## ZnZrO3 in C2/m
DFT (PBEsol) results
volume per atom: 13.3 Å^3/atom

## ordered Cd0.75Zn0.25S in Amm2
Stillinger-Weber (force field) results
volume per atom: 23.5 Å^3/atom

## BeCoNiGe in F-43m
DFT (PBEsol) results
volume per atom: 10.3 Å^3/atom

## zinc blende germanium carbide
DFT (PBE) results
volume per atom: 12.3 Å^3/atom